Ga on Si's site near the interface of amorphous SiO2 on amorphous InGaZnO4, 1.0 Å into the amorphous SiO2 from interface 2, at a site bonded to 4 O; HISS (remark: one site in one model; a metastable level in HSE06; the same calculation in HSE06 missed its lab check); (0/-1) charge transition level above the VBM of amorphous InGaZnO₄ 1.14 eV
wurtzite GaN in P63mc, F on N's site next to Fe on Ga's site, charge +1, Cs symmetry, atom: the defect's F, with 3 Ga as neighbours; PBEsol at r2SCAN's lattice; highest single-atom vibrational wavenumber with all other atoms frozen 283 1/cm
α-cristobalite SiO₂(101) with 2.4 trimethylsilyl-capped oxygen atoms and 2.4 OH groups per nm², band of the antisymmetric C-H stretch of CH3 bonded to Si (4 modes per cell) at the reacting site before the step O-H* + SiMe3(NMe2) → O-SiMe3* + HNMe2, A_cell = 1.6 nm²; rev-vdW-DF2 (remark: one of several forms of this termination); average length of the bonds undergoing the stretching vibration 1.102 Å
Si(111) with an on-top Cl monolayer (one per top Si) in which F replaces Cl at an areal density of 2.6 nm⁻², recoil ejection of F from the surface, F atom 0.45 Å below the topmost atom, with 1 F-Si bond to the surface, 6.708 eV recoil along the outward surface normal, 1.15 nm² cell, 0 K, single trajectory; r2SCAN molecular dynamics; surface-normal KE of F (t = 6.86 fs) 4.95 eV; surface-normal KE of F (t = 15.3 fs) 3.00 eV; surface-normal KE of F (t = 24.26 fs) 1.85 eV; surface-normal KE of F (t = 38.11 fs) 1.13 eV; surface-normal KE of F (t = 55.44 fs) 0.79 eV